r2SCAN+rVV10 predicts that a metal–ferroelectric–metal stack (P4mm PbTiO3 (001) film, RuAl (001) electrodes with Ru termination, short-circuited) (TiO2-terminated bottom, PbO-terminated top, 16 cation monolayers, CsCl-prototype RuAl electrodes strained to match the film, abrupt single-domain supercell, polarization pointing toward the top electrode, plane 1 at the interface the polarization points away from) (remark: not checked against measurements; the electrode is strained by up to 8.0%) has an out-of-plane polar cation-anion offset in cation plane 13 of 0.33 Å, an out-of-plane polar cation-anion offset in cation plane 14 of 0.45 Å, an out-of-plane polar cation-anion offset in cation plane 15 of 0.34 Å and an out-of-plane polar cation-anion offset in cation plane 16 of 0.40 Å. r2SCAN+rVV10 predicts that a polar tetragonal (P4mm) PbZr0.5Ti0.5O3(001) slab between the (001) faces of two short-circuited nickel electrodes (16 cation planes thick, ending in (Zr,Ti)O2 below and PbO above, ordered alloy, fcc Ni strained to fit the film, single domain, polarized toward the top interface, planes counted from the interface that the polarization points away from) (remark: not checked against measurements) has an out-of-plane polar cation-anion offset in cation plane 13 of 0.35 Å, an out-of-plane polar cation-anion offset in cation plane 14 of 0.44 Å, an out-of-plane polar cation-anion offset in cation plane 15 of 0.36 Å and an out-of-plane polar cation-anion offset in cation plane 16 of 0.36 Å.